SevenNet-0 (machine-learned potential) predicts that potassium hexafluoroiodate(V) (R-3) (remark: doubtful) has an elastic constant C44 of 6.68 GPa, a Poisson's ratio (Voigt–Reuss–Hill average) of 0.392, a longitudinal wave velocity of the polycrystalline aggregate of 2.479 km s⁻¹, a polycrystalline transverse sound velocity of 1.046 km s⁻¹ and a θD^el of 135.8 K.